With transition-state theory on optB88-vdW//r2SCAN+rVV10, we obtain for the reaction RuCp2 → Ru(C5H5)* + C5H5* (with further changes of bonds, opening one of the surface's Si-Si bonds; RuCp2 = bis(cyclopentadienyl)ruthenium) on dimerized Si(100)-(2×1) surface saturated with one H atom per dimer atom (lateral cell area 1.18 nm², under 10 Pa of gas) (remark: r2SCAN+rVV10 missed its lab check on sticking probabilities; a higher saddle may lie on the way; other bonds change too; the product can fall back, so it assumes a further step that takes 1 s; the saddle covers only part of the step; with estimated vibrations) a common logarithm of the net per-site reaction rate in s⁻¹ at 150 °C, competition from other reactions ignored of -27.3, a common logarithm of the net per-site reaction rate in s⁻¹ at 250 °C, competition from other reactions ignored of -24.5, a common logarithm of the net per-site reaction rate in s⁻¹ at 350 °C, competition from other reactions ignored of -22.6 and a common logarithm of the net per-site reaction rate in s⁻¹ at 450 °C, competition from other reactions ignored of -21.2.
With transition-state theory on r2SCAN+rVV10 (no better than guessing on published processes), we obtain for the initial uptake of MoCl5 after the inhibitor 3-hexyne (100 Pa; a full layer wherever it stays) on natively oxidised molybdenum (modelled by amorphous MoO3 with 4.1 OH per square nanometre) against amorphous SiO2 with 4.1 OH per square nanometre (precursor gas at 10 Pa) (remark: this method missed its lab check on sticking probabilities; first steps on ideal surfaces, not a film's selectivity; one patch of a glass that a learned potential made; the limits are for a further step that takes 1 s or no time; the slab has a lower form; this approach missed its lab check on selectivity; uptake on SiO2 may be too low; uptake on oxidised Mo is rough) a lower bound of log10 of the oxidized-Mo-to-SiO2 uptake-rate ratio at 250 °C of -2.4, a lower bound of log10 of the oxidized-Mo-to-SiO2 uptake-rate ratio at 400 °C of -2.6, a lower bound of log10 of the oxidized-Mo-to-SiO2 uptake-rate ratio at 550 °C of -1.0, an upper limit of log10 of the uptake rate on oxidized Mo over that on SiO2 at 250 °C of 1.0, an upper limit of log10 of the uptake rate on oxidized Mo over that on SiO2 at 400 °C of 1.7 and an upper limit of log10 of the uptake rate on oxidized Mo over that on SiO2 at 550 °C of 1.5.
With RPBE, we obtain for the clean distorted cubic TaN(100) surface with an adsorbed Mn_5 cluster (best structure from the search, no reaction with the substrate) (remark: the same calculation in r2SCAN+rVV10 missed its lab check; rests on an intact structure that is metastable against reacting with the surface; a soft, vacancy-free slab, unlike the real crystal) a binding energy per atom relative to isolated adatoms (positive = bound) of 0.72 eV, a single-atom removal energy, referenced to an isolated adatom on the surface of 1.35 eV and a reaction energy for dissociation into adsorbed fragments of 3 and 2 atoms of 1.36 eV.
Calculations on a free-standing rutile (P42/mnm) SnO2(101) slab with 6 cation layers (double-sided HCl adsorption, 1 per side per 27 Å² cell) with LDA on r2SCAN+rVV10 geometries (remark: not checked against measurements; sensitive to the arrangement of H) yield a magnitude of the vacuum-level step across the film of 0.00 eV.
Calculations on the Σ85 (920)[001] symmetric tilt grain boundary in fcc Cu with RPBE (remark: the same calculation in r2SCAN missed its lab check) yield a grain-boundary energy, γGB of 0.801 J/m^2.
Calculations on the reaction MoO2Cl2 → MoO2Cl* + Cl* (dissociative adsorption) on adsorbate-free Mo(110) (surface cell area 1.12 nm²) with r2SCAN+rVV10 (remark: this method missed its lab check on barriers; a lower path may exist; no saddle was found) yield an Ea (relative to the path's starting point) of 0.00 eV.
With r2SCAN+rVV10, we obtain for the reaction Cl(g) → Cl(surface) on initially bare Ag(100), after adsorbing 9.0 Cl per nm² (1.33 nm² cell) (remark: this method missed its lab check; a rebuilt layer, which a real surface needn't reach) an average reaction energy from zero to this coverage of -3.07 eV.
With ωB97M-V//r2SCAN+rVV10, we obtain for the etch step (*Si)2(*SiH)GeH + H2O(g) → (*Si)(*SiH)GeH(OH) + *SiH (H2O breaking the Ge-Si back bond) on Si0.5Ge0.5(100) 2×1 with a single H bonded to each dimer atom (Ge site, starting bonds (Å): H 1.54, Si 2.40, Si 2.41, Si 2.44, cell 1.22 nm²) (remark: r2SCAN+rVV10 missed its lab check on barriers; one random arrangement of the alloy) an intrinsic activation energy (relative to the adsorbed reactant) of 2.02 eV, a relative energy of the transition state, with the separated reactants as zero of 1.75 eV, a reverse reaction barrier of 1.11 eV and an overall activation barrier (maximum energy increase from any state to a subsequent one) of 2.02 eV.